crystal & space group & case & theory & remark & result \\
\hline
cubic Y2O3 & Ia-3 & Ge on Y's site next to Hf on Y's site, charge -1, spin 1/2, on the Y site with 6 O at a mean 2.28 Å and the Y site with 6 O at a mean 2.28 Å, about C1 symmetry, nucleus: O with 3 Y at 2.18 to 2.24 Å, 2.95 Å from the atom with the most spin & PBEsol on HSE06 geometries & - & isotropic ¹⁷O hyperfine coupling a -8.70 MHz; axial ¹⁷O hyperfine coupling b (A∥ = a + 2b) -2.59 MHz; quadrupole coupling eQVzz/h of ¹⁷O -0.85 MHz; net spin on the atom (in its Voronoi cell) 0.024 electrons \\
beta-trisilicon tetranitride & - & silver interstitial ($\mathrm{Ag_{i}}$), charge -2, spin 1/2, about Cs symmetry, nucleus: N with 3 Si at 1.69 to 1.83 Å, 1.83 Å from the atom with the most spin, mean of 2 alike & r2SCAN on HSE06 geometries & this charge is never the stable one & quadrupole coupling eQVzz/h of ¹⁴N -1.99 MHz; net spin on the atom (in its Voronoi cell) 0.032 electrons \\
GeO$_2$ in the amorphous state & - & one HF molecule, at the bottleneck of one simulation cell, centered 1.33 Å from the nearest atom of the unperturbed glass, shortest guest–host contact H···O 1.31 Å & rev-vdW-DF2 on r2SCAN+rVV10 geometries & not checked against measurements; a learned potential made the glass; the gas reacts beyond the saddle; one of the path's saddles is unconfirmed, so the barrier may be too low & barrier to permeation (highest point of the easiest path through the glass, relative to the free gas) 0.31 eV; barrier to diffusion (highest point of the easiest path through the glass, relative to the lowest site) 0.84 eV \\
amorphous InGaZnO_x (In/Ga/Zn molar ratio 1/3/6) & - & O atom (bonded to 1 In, 1 Ga and 1 Zn; 2.50 Å from the defect) at interstitial H (charge +1; as a hydroxyl; nearest metals Zn at 2.5 Å, Zn at 2.5 Å, Zn at 2.6 Å, Ga at 3.1 Å and In at 3.6 Å) & LAK on r2SCAN geometries & such values missed their lab check; a learned potential made the glass; includes a lasting rearrangement of the glass; the sign means little, as η is near 1 & quadrupole coupling C_Q of ¹⁷O -2.48 MHz \\
monoclinic zirconium(IV) oxide & No. 14 & hafnium-on-zirconium substitution adjacent to a nitrogen-on-oxygen substitution ($\mathrm{Hf_{Zr}}$–$\mathrm{N_{O}}$), charge -1, on the O site with 4 Zr at 2.15 to 2.27 Å, atom: N with 3 Zr at 2.12 to 2.19 Å, 1 Hf at 2.18 Å and 4 O at 2.60 to 2.72 Å, part of the defect & r2SCAN & - & Bader charge of N (ground state) -1.68 e \\
bare θ-TaN(0001), ending in Ta & - & O atom (in C6MoO6; bonded to C, and to 3 Ta of the surface; one of 2 alike) of reacted Mo(CO)6 (split into C5MoO5 (on Ta) and CO (on Ta)), coverage 1.12 per nm² & r2SCAN ΔSCF on r2SCAN+rVV10 geometries & its lab check passed, but had no case like this; the surface is metastable, as it has a lower form; other products may be lower & core-level O 1s binding energy (from the Fermi level, calibrated to one measured line) 532.53 eV \\
gaseous Rh(cod) & - & name: (1,5-cyclooctadiene)rhodium & G0W0@ωB97X-D3(BJ)//ωB97X-D3(BJ) & not checked against measurements & binding energy of occupied level 13 (counted from the highest, with levels of like energy grouped) 12.7 eV; binding energy of occupied level 14 (counted from the highest, with levels of like energy grouped) 13.7 eV; binding energy of occupied level 15 (counted from the highest, with levels of like energy grouped) 14.2 eV; binding energy of occupied level 16 (counted from the highest, with levels of like energy grouped) 14.5 eV; binding energy of occupied level 17 (counted from the highest, with levels of like energy grouped) 15.2 eV; binding energy of occupied level 18 (counted from the highest, with levels of like energy grouped) 16.2 eV \\
Zn substituting for Al at the coincidence interface of Al-terminated θ-CuAl2(001) with two sheets of graphene & - & one solute atom per 1.08 nm², matched at 3:20 surface cells, rotated by 15°, graphene strained by 3.5% and -0.4% & RPBE+D4 & not checked against measurements; an idealized interface, with no sites tried inside the graphene; its dispersion energy is unsure; its electronic state is unsure & segregation energy from a substitutional site in bulk CuAl2 (negative if bound) (most stable site) -0.31 eV \\
Zr (zirconium) & No. 194 & boron interstitial migration, slowest direction, parallel to [001] & PBEsol + harmonic transition-state theory on rescaled r2SCAN geometries and vibrations & the same calculation in r2SCAN missed its lab check on diffusivities & log10 of the diffusivity in m²/s (100 °C) -24.8; log10 of the diffusivity in m²/s (400 °C) -16.4; log10 of the diffusivity in m²/s (800 °C) -12.4; activation energy of diffusion (Arrhenius slope at 400 °C) 1.41 eV; log10 of the diffusion prefactor D0 in m²/s (400 °C) -5.8 \\
gaseous NO2 & - & name: nitrogen dioxide & binary-encounter-Bethe (BEB) theory on Hartree-Fock orbitals with an ωB97M-V threshold & not checked against measurements & total electron-impact ionization cross section at 12 eV 0.0136 Å²; total electron-impact ionization cross section at 15 eV 0.147 Å²; total electron-impact ionization cross section at 20 eV 0.602 Å² \\
amorphous InGaZnO4 & - & O atom (neighbours In at 2.05 Å (which has 5 O), In at 2.10 Å (5 O), In at 2.15 Å (5 O)), defect-free, quenched sample 4, 1 eV broadening, energy scale calibrated to ZnO's measured peak & r2SCAN with half a core hole & such values missed their lab check; a learned potential made the glass & onset of the O K-edge absorption (where the cross-section reaches 0.25 Mb) 531.13 eV; centroid of the O K-edge absorption (over 528 to 548 eV) 538.32 eV; peak energy of the O K-edge absorption (1st of 5 peaks) 532.8 eV; peak energy of the O K-edge absorption (2nd of 5 peaks) 536.0 eV; peak energy of the O K-edge absorption (3rd of 5 peaks) 538.1 eV; peak energy of the O K-edge absorption (4th of 5 peaks) 540.3 eV \\
bare α-Al2O3(1-102) & - & etch step CH2F2(g) → CH2F (on 1 Al and 1 O) + F (on 1 Al) (CH2F2 breaking its C-F bond), 1.22 nm² cell & rev-vdW-DF2//r2SCAN+rVV10 & not checked against measurements & adsorption energy before reaction (negative if bound) -0.78 eV; reaction energy (from the separated reactants to the product) -1.82 eV \\
Ag (metallic silver) & No. 225 & calcium diffusion by exchange with a vacancy, substituting for Ag, as a complex with a vacant Ag site & r2SCAN & this method missed its lab check on differences between solutes & activation energy of diffusion with equilibrium vacancies 1.22 eV; activation energy of diffusion at a fixed vacancy concentration 0.38 eV \\
AlN(0001), with three F for every four top Al atoms & - & Cl atom (bonded to Al, and to Al of the surface; Cl-Al 2.56 Å, Cl-surface Al 2.21 Å) of intact adsorbed AlCl3, coverage 1.00 per nm² & HSE06 ΔSCF on r2SCAN+rVV10 geometries & its lab check passed, but had no case like this; the slab has an unscreened polarization field; partly dissociated, with a bond stretched by over 18%; the slab's own field lowers the top's lines by roughly 0.55 eV against the substrate's; at best metastable, as a reacted form is lower; a bond of the surface opens & core-level Cl 2p3/2 binding energy (from the vacuum level of the adsorbate-free surface, calibrated to one measured line) 205.31 eV \\
TiN(111), with a full layer of O in the places of the next N, and H on one O in three & - & Cl atom (in Cl5Si2; bonded to Si; one of 5 alike) of the adsorbed product of the step O-H* + Si2Cl6 → O-Si(SiCl3)Cl2* + HCl (SiCl3 = trichlorosilyl), coverage 1.08 per nm² & RPBE ΔSCF on r2SCAN+rVV10 geometries & not checked against measurements; an idealized termination; the product may have lower forms; the hole is probably overscreened in this small cell; a charge-transfer final state, so the main line may lie higher & core-level Cl 2p3/2 binding-energy shift (relative to Cl bonded to Si in gaseous Si2Cl6, after adding the adsorbate-free surface's work function) -2.49 eV \\
amorphous In-Ga-Zn oxide (In:Ga:Zn = 3:2:1) & - & O atom (bonded to 2 In and 2 Zn; 3.81 Å from the defect) at an O vacancy (charge +2; the missing O was bonded to 2 In, 1 Ga and 1 Zn; nearest metals In at 2.4 Å, In at 2.5 Å, Ga at 2.6 Å, Zn at 2.9 Å and Zn at 3.0 Å) & r2SCAN & such values missed their lab check; a learned potential made the glass & quadrupole coupling C_Q of ¹⁷O 2.31 MHz; field-gradient asymmetry η 0.16 \\
intermediate minimum along the reaction coordinate for Ti–O scission by HF in the water-solvated TiO$_2$ model cluster Ti(OH)$_3$-OTi(OH)$_3$ & - & 4 further explicit waters, etchant at 1 mol/L, a path on which the metal first binds the new group; at this point: with the bond whole and a new group other than water on the metal & ωB97M-V/SMD//B3LYP-D4 & - & Ti-O Wiberg bond order (bond to the leaving group) 1.24; intrinsic atomic orbital charge on the central Ti 1.49 e; intrinsic atomic orbital charge on the leaving O -0.71 e; Ti-F Wiberg bond order (new bond) 0.63 \\
an O vacancy with added N near the interface of amorphous Al2O3 on amorphous InGaZn4O7 & - & 2.2 Å into the amorphous InGaZn4O7 from interface 1 & HISS & one site in one model; a lower structure may be missing; the defect moves or rebonds away from this site; includes a wider rearrangement of the stack; not checked against measurements & binding energy (positive if bound) relative to a free N atom (Fermi level at the VBM of amorphous InGaZn4O7) 8.23 eV; binding energy (positive if bound) relative to a free N atom (Fermi level at mid-gap of amorphous InGaZn4O7) 3.38 eV \\
HCl* decomposition into Cl* and H* on the Si-terminated (110) surface of Mo$_3$Si precovered with 11.8 O atoms per nm² & - & 1.35 nm² surface supercell & r2SCAN+rVV10//rev-vdW-DF2 & the same calculation in rev-vdW-DF2 missed its lab check on clean surfaces' barriers; the layer has a lower arrangement that the search missed; the surface itself rearranges & energy of the transition state relative to the gas-phase reactant 0.21 eV \\
Cl at the Σ9 (221)[1-10] symmetric tilt grain boundary in bcc W & - & substituting for W, 1.11 solute atoms per nm² & r2SCAN & - & shortest Cl-W distance 2.40 Å; Bader charge of the Cl solute -0.82 e; expansion normal to the boundary, relative to the clean one 0.00 Å \\
single Ag adatom on Ta(110) with both in-plane lattice constants reduced by 1.5% & - & - & transition-state theory on RPBE with r2SCAN+rVV10's prefactor & not checked against measurements & rate per path of hopping in the easiest direction (25 °C) 1.5e+08 s⁻¹; rate per path of hopping in the easiest direction (100 °C) 8.8e+08 s⁻¹; rate per path of hopping in the easiest direction (250 °C) 6.8e+09 s⁻¹; rate per path of hopping in the easiest direction (400 °C) 2.1e+10 s⁻¹ \\
rutile TiO2 & P42/mnm & Ru on Ti's site, charge +2, spin 1, about C2 symmetry, nucleus: O with 1 Ru at 1.84 Å and 2 Ti at 2.12 to 2.13 Å, 1.84 Å from the atom with the most spin, mean of 2 alike & r2SCAN on HSE06 geometries & - & quadrupole coupling eQVzz/h of ¹⁷O -2.69 MHz; net spin on the atom (in its Voronoi cell) 0.064 electrons \\
near-interface V_Ga for Si$_3$N$_4$ on polar-face Al$_{0.25}$Ga$_{0.75}$N & - & interface 1 (Si$_3$N$_4$ against metal-polar (0001) Al$_{0.25}$Ga$_{0.75}$N), 5.8 Å into Al$_{0.25}$Ga$_{0.75}$N, bonded to 4 N & HSE06 & one site in one model; this method missed its lab check & vertical level above valence band of Al0.25Ga0.75N (charge 0 to -1) 2.18 eV; relaxation energy after the vertical transition (charge 0 to -1) 0.59 eV; vertical level above valence band of Al0.25Ga0.75N (charge -1 to 0) 1.04 eV; relaxation energy after the vertical transition (charge -1 to 0) 0.55 eV; mass-weighted displacement ΔQ between the charge states (0/-1) 1.9 amu^½ Å \\
gas-phase dissociative ionization e⁻ + Te(NEt2)(OH) → Te(NEt2)⁺ + OH + 2 e⁻ & - & - & CCSD(T)//ωB97X-D3(BJ) & not checked against measurements; a ground state's spin is unsure & thermochemical threshold energy at 0 K 9.98 eV \\